Calculated properties

Calculations on the band of the Si-O stretch of OH bonded to Si (mixed with the motion of the slab's own bonds; 4 modes per cell) at the reacting site before the step O-H* + SiMe3(NC4H8) → O-SiMe2(NC4H8)* + CH4 on a-SiO₂ (4.1 OH/nm²) (1.5 nm² per periodic cell) with rev-vdW-DF2 (remark: not checked against measurements; one small patch, and a learned potential made the glass) yield an IR intensity per cell with the field normal to the surface of 220 km/mol.